First-principles data

Formula	Space group	System	Theory	Remark	Net p spin on the atom (in its PAW sphere) [electrons]
alpha-alumina	-	(Zn_Al + Zn_Al) complex, charge +1, spin 3/2, about C1 symmetry, nucleus: O with 3 Al at 1.89 to 1.98 Å and 1 Zn at 2.09 Å, 2.57 Å from the atom with the most spin	hybrid DFT (HSE06)	the ground state is unsure	0.264
o-hafnium oxide	#29	(Mg_Hf + C_O) complex, charge +1, spin 1/2, on the O site with 3 Hf at a mean 2.10 Å, about C1 symmetry, nucleus: O with 1 Mg at 2.03 Å and 3 Hf at 2.14 to 2.22 Å, 3.21 Å from the atom with the most spin	hybrid DFT (HSE06)	the electron may be partly the host's own	0.009